PBEsol+DMFT run on orthorhombic Fe₅Ge₂ (space group Ibam, No. 72) finished: largest lasting moment of a d shell in the paramagnet = 2.070 μB, largest instantaneous moment of a d shell = 2.451 μB
PBEsol+DMFT run on Co2IrNi3Ga2 (space group P-4m2), +1.5% biaxial strain in the (001) plane finished: largest lasting moment of a d shell in the paramagnet = 1.325 μB, largest instantaneous moment of a d shell = 1.757 μB, mass enhancement of the quasiparticles = 2.990